We ran WC on cubic NaPbRhH6 [F-43m] and found that its lowest q = 0 optical phonon frequency ν_opt (minus sign if imaginary) is 86.50 cm^-1.

We ran r2SCAN meta-GGA on monoclinic Ca4Bi3SbO14 [C2/m] and found that its ΔEf is -2.01 eV atom⁻¹.

We ran r2SCAN meta-GGA on orthorhombic V6Cr5Al [Immm] and found that its ΔEf is -0.01 eV atom⁻¹.

We ran r2SCAN meta-GGA on tetragonal Cd2InVAs4 [I-4] (+1.5% biaxial strain in the (001) plane) and found that its calculated band-gap energy is 0.00 eV.

When tetragonal Sr2RhCdN [P4/mmm] (+2% uniaxial strain along [001], other dimensions held) is calculated with DFT (PBEsol), the DOS within ~0.2 eV of EF is 0.412 states/eV per atom, the strain energy is 6.731 meV atom⁻¹ and the uniaxial tensile stress (negative in compression) is 4.836 GPa.

When orthorhombic Mg3HgTeSe3 [Imm2] is calculated with r2SCAN meta-GGA, the volume is 28.7 Å³ per atom.

When Hg4CdS3Se2 [R3m] is calculated with HSE06 hybrid DFT, the DOS within ~0.2 eV of EF is 0.285 states/eV per atom.

We ran rev-vdW-DF2 on hexagonal WMo3S4Te4 [P-6m2] (+1.5% shear strain between [11-20] and [1-100]) and found that its calculated band-gap energy is 0.00 eV.

We ran SevenNet-l3i5 (machine-learned potential) on CaTaNO2 [P4mm] and found that its Hill shear modulus is 44.14 GPa, its E_VRH is 115.7 GPa, its elastic stiffness c11 is 275.6 GPa, its elastic stiffness c12 is 80.59 GPa, its elastic stiffness c13 is 85.89 GPa and its elastic stiffness c33 is 77.86 GPa.

We ran DFT (PBEsol) on cubic Mg6TiO8 [Fm-3m] and found that its mh* (harmonic average over directions) is 1.992 m0.

When tetragonal YVSe4 [I41/a] is calculated with PET-OMAD-S (machine-learned potential) (remark: without LO-TO splitting), the highest Γ-point phonon frequency is 343 cm^-1.

We ran HSEsol on triclinic C2H7N3O2 [P-1] (at 1 GPa) and found that its calculated direct band gap is 5.087 eV.

We ran PBEsol+U on trigonal SnMn2F6 [P-31m] and found that its total magnetic moment per atom is 1.11 μB per atom.

We ran DFT (PBEsol) on tetragonal Ca2Lu2O5 [P4/mmm] and found that its volume is 15.0 Å³ per atom.

We ran PBEsol+D3(BJ) on orthorhombic NaAs3O4I2 [Amm2] and found that its mh* (harmonic average over directions) is 0.552 m0.

We ran DFT-LDA on trigonal MnBi2O6 [P-31m] (remark: not the ground state; doubtful: it includes the strain energy of another functional's geometry) and found that its ΔEf is -1.24 eV atom⁻¹.

We ran r2SCAN meta-GGA on hexagonal CdWN2 [P63/mmc] (on the lattice of ZnWN2) and found that its calculated direct band gap is 1.683 eV.

When trigonal B2Al2NP3 [P3m1] (+1% uniaxial strain along [11-20], other dimensions held) is calculated with HSE06 hybrid DFT, the calculated direct band gap is 0.466 eV.

When MgSnSSe [P2/m] (at 9 GPa) is calculated with HSE06 hybrid DFT, the DOS within ~0.2 eV of EF is 0.041 states/eV per atom.

We ran r2SCAN+SOC on monoclinic AgZnBi [C2/m] (+1.2% biaxial strain in the (010) plane) and found that its DOS within ~0.2 eV of EF is 0.270 states/eV per atom.

We ran rVV10 on HfWSe4 [P-3m1] and found that its Hill shear modulus is 26.27 GPa, its E_VRH is 64.51 GPa, its elastic stiffness c11 is 111.0 GPa, its elastic stiffness c12 is 19.12 GPa, its elastic stiffness c13 is 17.22 GPa and its elastic stiffness c33 is 50.35 GPa.

When monoclinic CdLaCuAsP [Cm] (on the lattice of MgLaCuAsP) is calculated with HSEsol, the calculated direct band gap is 1.478 eV.

We ran DFT (PBEsol) on cubic In2Ge [Fm-3m] and found that its isotropic aggregate VP is 2.903 km s⁻¹, its transverse acoustic velocity vT in polycrystalline form is 0.795 km s⁻¹ and its elastic-constant Debye temperature TD is 91.64 K.

When tetragonal VAgCd2 [P4/mmm] is calculated with DFT-LDA, the DOS within ~0.4 eV of EF is 0.771 states/eV per atom and the maximum spin magnetic moment on a single atom is 2.114 μB.